First-principles data

formula & symmetry & case & theory & remark & result & lab value \\
\hline
TiPtSi$_4$ & R$\bar{3}$m, No. 166 & - & PBEsol & - & theoretical density 6.248 g/cm³; average distance from each atom to its closest neighbor 2.483 angstrom; a-axis lattice constant 3.725 angstrom; unit cell dimension c 23.58 angstrom; avg. NN distance at the Pt site (8 neighbors) 2.506 angstrom & - \\
ScHf$_5$ & P$\bar{6}$2m, No. 189 & - & SevenNet-0 (machine-learned potential) & - & average volume per atom 22.7 Å³ per atom & - \\
rock-salt SrSe & Fm$\bar{3}$m, No. 225 & under uniaxial strain of +1.2% in the [001] direction & PBE+D3(BJ) & - & hole conductivity effective mass (directional harmonic mean) 0.422 m_0; E$_{strain}$ 1.358 meV per atom; applied uniaxial stress (σ > 0 for tension) 1.182 GPa & - \\
Lu$_2$Fe$_3$Si$_5$ & Ibam, No. 72 & - & PET-OMat-S (machine-learned potential) & - & E$_{form}$ -0.68 eV atom⁻¹ & - \\
SnSSe & - & sheet, +4.8% equibiaxial in-plane strain & PBEsol & - & average distance from each atom to its closest neighbor 2.676 angstrom; thickness excluding van der Waals radii 2.933 angstrom; shortest bond length from S to its first coordination sphere 2.648 angstrom; maximum first-shell bond length around sulfur 2.648 angstrom & - \\
rutile NbO$_2$ & - & - & PW91 & doubtful: it includes the strain energy of another functional's geometry & E$_{form}$ -2.63 eV atom⁻¹ & formation enthalpy -190.9 kcal/mol (tetragonal, TiO2 type, 298 K) \\
Sc$_2$TaVO$_8$ & I$\bar{4}$, No. 82 & (001) biaxial strain, ε = -2% & B3LYP & - & calculated band gap 4.31 eV & - \\
K2Co2B2O7 & P-31c & - & r2SCAN & - & magnetization M 0.00 μB per atom & - \\
HfSiGe$_2$ & P$\bar{4}$m2, No. 115 & - & PBEsol & - & average volume per atom 24.2 Å³ per atom & - \\
YGa$_3$O$_6$ & R3, No. 146 & (0001) biaxial strain, ε = -1% & PBE & - & average volume per atom 10.9 Å³ per atom & - \\
rock-salt PbSe & Fm$\bar{3}$m, No. 225 & - & GW (G₀W₀@PBE) & - & calculated direct band gap 0.778 eV & smallest direct gap 0.29 eV (rocksalt, 300 K) \\
ErPt5 & P6/mmm & -0.8% uniaxial strain along [11-20] & MACE-MPA-0 (machine-learned potential) & - & average volume per atom 18.3 Å³ per atom & - \\